RbSc$_{5}$Te$_{8}$ [C2/m], +2% uniaxial strain along [100] / hybrid DFT (HSE06) / calculated band gap 1.11 eV
NaLi$_{2}$Rh$_{3}$S$_{6}$ [R-3] / WC (remark: doubtful: the k-points may have missed a band edge, or a crossing of bands) / calculated band gap 0.86 eV
MgCd$_{2}$Te$_{3}$ [C2], +4.5% shear strain between [100] and [010] / HISS+SOC / calculated band gap 1.68 eV
Ir$_{7}$Ge$_{2}$Si$_{2}$ [P3m1] / DFT (PBEsol) / calculated band gap 0.00 eV